First-principles data

Formula  Space group  Functional  Result
Ga2Si2O7  C2/m, No. 12  r2SCAN meta-GGA  mean interatomic distance between gallium and its 6 nearest neighbouring atoms 2.020 angstrom
AlGaNb2O8  Cm  HSE06 hybrid DFT  mean interatomic distance between gallium and its 6 nearest neighbouring atoms 1.975 angstrom; mean interatomic distance between aluminum and its 6 nearest neighbouring atoms 1.926 angstrom